{"formula": "a-HfO₂ with an OH site density of 6.7 sites/nm²", "case": "reaction O-[C4H12NSi]* + MoCl5 → O-MoCl4* + [C4H12NSi]Cl at a full inhibitor layer of bis(dimethylamino)dimethylsilane (bound by SiMe2(NMe2)2 + H* → SiC4H12N* + C2H7N; 1.7 per nm²), less one molecule per cell,, A = 1.19 nm² per cell", "xc": "r2SCAN+rVV10", "remark": "one patch of a glass that a learned potential made", "partial charge of the reacting O atom at the transition state from Bader analysis [e]": -1.22, "partial charge of the reacting Si atom at the transition state from Bader analysis [e]": 2.99, "partial charge of the reacting Mo atom at the transition state from Bader analysis [e]": 2.22}
{"formula": "bare (100) face of TiN", "case": "reaction [C2H5S2]* + MoCl5 → Cl* + [C2H5S2]MoCl4* at a full inhibitor layer of 1,2-ethanedithiol (bound by ethanedithiol → C2H5S2* + ½ H2; 3.4 per nm²), less one molecule per cell,, A = 1.78 nm², P = 10 Pa", "xc": "transition-state theory on optB88-vdW//r2SCAN+rVV10", "remark": "not checked against measurements; from a constrained structure, not a true saddle; in the adsorbed product the ligand only bridges to the surface; no saddle was found; other bonds change too; the product can fall back, so it assumes a further step that takes 1 s; the reference layer relaxed to a lower form; with estimated vibrations", "log10 of the net rate per site in s⁻¹ at 250 °C, for this reaction in the absence of competing ones": 1.5, "log10 of the net rate per site in s⁻¹ at 400 °C, for this reaction in the absence of competing ones": 1.2, "log10 of the net rate per site in s⁻¹ at 550 °C, for this reaction in the absence of competing ones": 1.0}